We ran DFT-r2SCAN on LaMnC2 (Cc) and found that its La 5d orbital occupancy per atom is 2.0, its occupied La 5d band centre relative to E_F is -3.39 eV, its La 4f orbital occupancy per atom is 0.2, its occupied La 4f band centre relative to E_F is -2.15 eV, its Mn 3d orbital occupancy per atom is 5.5 and its occupied Mn 3d band centre relative to E_F is -2.81 eV.
When Sr2La2CuMnO8 (C2/m) is calculated with r2SCAN+U, the Mn 3d orbital occupancy per atom is 4.8, the band center ε_3d − E_VBM of occupied Mn states is -4.75 eV, the O 2p orbital occupancy per atom is 5.0 and the band center ε_2p − E_VBM of occupied O states is -2.68 eV.
When Na2Au2Si (C2/c) is calculated with DFT-r2SCAN, the Au 5d orbital occupancy per atom is 9.7, the occupied Au 5d band centre relative to E_F is -5.07 eV, the Si 3p orbital occupancy per atom is 3.3 and the occupied Si 3p band centre relative to E_F is -3.15 eV.
We ran DFT-r2SCAN on Pd3Cu2Ga4 (C2/m) and found that its Pd 4d orbital occupancy per atom is 9.3, its occupied Pd 4d band centre relative to E_F is -3.58 eV, its Cu 3d orbital occupancy per atom is 9.8, its occupied Cu 3d band centre relative to E_F is -3.00 eV, its Ga 4s orbital occupancy per atom is 1.1 and its occupied Ga 4s band centre relative to E_F is -6.79 eV.